First-principles data

| compound | symmetry | case | theory | result |
|---|---|---|---|---|
| B2 Co1 Fe1 | Pmn2$_{1}$, #31 | - | PBE | lattice constant a 2.991 Å; b-axis length 5.317 Å; c-axis lattice parameter 3.959 Å; volumetric mass density 7.196 g cm⁻³; ⟨d$_{NN}$⟩ 1.960 Å; average distance from Co to its 7 nearest neighbors 2.112 Å |
| ordered GaSe$_{0.5}$S$_{0.5}$ | - | 2D sheet, 2L, θ = 180°, S-over-hollow registry | PBE+D3(BJ) | lattice constant a 3.693 Å; ⟨d$_{NN}$⟩ 2.420 Å; distance between the outermost atomic planes 12.57 Å; interlayer separation d (center to center) 7.826 Å |
| PbSe (lead selenide) | - | 2D sheet, bilayer, 180° twist, Pb on top of Pb | rev-vdW-DF2 | lattice constant a 4.069 Å; ⟨d$_{NN}$⟩ 2.821 Å; distance between the outermost atomic planes 5.993 Å; interlayer separation d (center to center) 4.432 Å |
| BP (boron phosphide) | - | 2D sheet, bilayer, 180° twist, B on top of B | r²SCAN+rVV10 | lattice constant a 3.199 Å; ⟨d$_{NN}$⟩ 1.847 Å; distance between the outermost atomic planes 3.689 Å; interlayer separation d (center to center) 3.689 Å |